Calculated properties

| crystal | symmetry | theory | electron effective mass at 2° from the a axis [m0] | effective electron mass in the b direction [m0] | electron effective mass at 2° from the normal to the ab plane [m0] |
|---|---|---|---|---|---|
| Na3CeSb2Te6 | No. 12 | r2SCAN+rVV10 | 4.8 | 9.6 | 14 |